Calculated properties

Formula  System  Theory  Remark  Vertical level above valence band of β-Ga2O3 (charge 0 to +1) [eV]  E_rel (q: 0 → +1, after the vertical transition) [eV]  ΔQ = (Σ m_i ΔR_i²)^½ between charge states +1 and 0 [amu^½ Å]
H interstitial in the interfacial region of amorphous Al2O3 on the (-201) surface of β-Ga2O3  0.2 Å into the β-Ga2O3 from interface 1, bonded to 1 O at charge +1, bonded to 3 Al at charge -1  DFT-HSE06  one site in one model; one charge is only metastable; this method missed its lab check; includes rebonding  1.66  4.24  4.5